{"formula": "LaZn3Si", "sg": "I4mm", "case": "neutral Zn vacancy (4-fold site), 25-atom cell, from the pure elements", "xc": "PET-OMAD-S (machine-learned potential)", "formation energy [eV]": 1.2}
{"formula": "HfSc2TiZr4", "sg": "P4/mmm", "case": "neutral interstitial O atom (O_{i}), vs. pure elements, 32 atoms/cell", "xc": "r2SCAN+D3(BJ)-ATM", "formation energy [eV]": -6.3}
{"formula": "AgAu7In6Sn2", "sg": "Pmm2", "case": "neutral Ag on the Sn site (AgSn) (next to 2 Ag and 5 Au), vs. pure elements, 32 atoms/cell", "xc": "PBEsol", "formation energy [eV]": 0.4}
{"formula": "HfSn4S6Se4", "sg": "P3m1", "case": "neutral S vacancy (site 4 of 6), 45-atom cell, from the pure elements", "xc": "PET-OMAD-S+D3(BJ) (machine-learned potential)", "formation energy [eV]": 1.8}
{"formula": "Cu4Ga3SnSr2", "sg": "P-4m2", "case": "neutral Ga vacancy (VGa) (4-fold site), vs. pure elements, 30 atoms/cell", "xc": "HSE06", "remark": "doubtful: it includes the strain energy of another functional's geometry", "formation energy [eV]": 1.0}
{"formula": "Ag3In6Ni", "sg": "P3m1", "case": "neutral In vacancy (VIn) (next to 5 Ag and 6 In), vs. pure elements, 30 atoms/cell", "xc": "TM", "remark": "doubtful: it includes the strain energy of another functional's geometry", "formation energy [eV]": 0.9}
{"formula": "AuCa2Pt4Sn3", "sg": "P-4m2", "case": "neutral Pt vacancy (VPt) (site 1 of 3), vs. pure elements, 30 atoms/cell", "xc": "r2SCAN+rVV10", "formation energy [eV]": 1.4}
{"formula": "AuSn3Sr3", "sg": "P-1", "case": "neutral Sn vacancy (VSn) (next to 2 Sn), vs. pure elements, 28 atoms/cell", "xc": "r²SCAN", "formation energy [eV]": 2.0}
{"formula": "Ge11Sn3", "sg": "R3m", "case": "neutral Ge vacancy (VGe) (site 7 of 11), 42-atom simulation cell, Ge-rich chemical potentials", "xc": "PET-MAD-S 1.6 (machine-learned potential)", "formation energy [eV]": 1.2}
{"formula": "Al4GaIn3Sb8", "sg": "Pm", "case": "neutral Sb vacancy (VSb) (site 3 of 8), vs. pure elements, 32 atoms/cell", "xc": "r2SCAN+D4", "formation energy [eV]": 2.4}
{"formula": "AgAu6V", "sg": "P4/mmm", "case": "neutral Au vacancy (Vac_{Au}) (next to 8 Au and 4 V), vs. pure elements, 32 atoms/cell", "xc": "HSE06", "remark": "doubtful: it includes the strain energy of another functional's geometry", "formation energy [eV]": 0.6}
{"formula": "BaGe4Pd6", "sg": "P-6m2", "case": "neutral Ge interstitial (Ge_{i}), vs. pure elements, 33 atoms/cell", "xc": "r2SCAN+SOC", "remark": "doubtful: it includes the strain energy of another functional's geometry", "formation energy [eV]": 2.6}